First-principles data

Compound & Symmetry & System & Method & Remark & Result \\
\hline
ordered Sn₀.₂₅Ge₀.₃₇₅Si₀.₃₇₅ & Cmm2 & - & PET-MAD-S 1.6 (machine-learned potential) & - & lowest zone-center optical phonon frequency (negative if imaginary) 65.93 1/cm \\
Hf₂N₂Se & Immm & - & PBEsol & - & lowest zone-center optical phonon frequency (negative if imaginary) 47.25 1/cm; mean clamped-ion dielectric constant 8.551; directionally averaged long-wavelength refractive index 2.924 \\
Ca₂SeH₂ & I4/mmm & constrained to the Sr₂SeH₂ lattice & LDA & - & lowest zone-center optical phonon frequency (negative if imaginary) 51.13 1/cm \\
TaTiW₂ & P2/m & - & SevenNet-0 (machine-learned potential) & - & lowest zone-center optical phonon frequency (negative if imaginary) 62.45 1/cm \\
Ga₃In₂P₄Sb & Cm & constrained to the Ga₃In₂As₄Sb lattice & PBEsol & - & lowest zone-center optical phonon frequency (negative if imaginary) 56.15 1/cm \\
ScPdIn₂ & P4/mmm & - & PET-MAD-S 1.6 (machine-learned potential) & - & lowest zone-center optical phonon frequency (negative if imaginary) 91.38 1/cm \\
CoNi₃Mn₂ & P3m1 & - & r2SCAN & - & lowest zone-center optical phonon frequency (negative if imaginary) 61.18 1/cm \\
MgHg4S4Se & R3m & +1.6% biaxial strain in the (0001) plane & r2SCAN & - & lowest zone-center optical phonon frequency (negative if imaginary) 18.79 1/cm \\
CsNiH & Cmcm & - & PBEsol & - & lowest zone-center optical phonon frequency (negative if imaginary) 42.91 1/cm \\
CaAgZnSi₂ & I-4m2 & under biaxial strain of +1.5% in the (001) plane & HSE06 & - & lowest zone-center optical phonon frequency (negative if imaginary) 85.10 1/cm \\
Zr2AlN & R-3m & on the lattice of Zr2InN & PBEsol & - & lowest zone-center optical phonon frequency (negative if imaginary) 131.9 1/cm \\
CaCuPtSi2 & I-4m2 & +2.4% biaxial strain in the (001) plane & r2SCAN & - & lowest zone-center optical phonon frequency (negative if imaginary) 72.18 1/cm \\
L12 FeCu3 & Pm-3m & - & SevenNet-0 (machine-learned potential) & not the ground state & lowest zone-center optical phonon frequency (negative if imaginary) 117.5 1/cm \\
Al₃B₂P₄Sb & R3m & constrained to the Al₃B₂As₄Sb lattice & PBEsol & - & lowest zone-center optical phonon frequency (negative if imaginary) 48.05 1/cm \\
PdCd₂ & P-3m1 & - & vdW-DF3-opt2 & - & lowest zone-center optical phonon frequency (negative if imaginary) 60.35 1/cm \\
NiAs-type NbS & - & under biaxial strain of +1.5% in the (10-10) plane & r2SCAN & - & lowest zone-center optical phonon frequency (negative if imaginary) 130.8 1/cm \\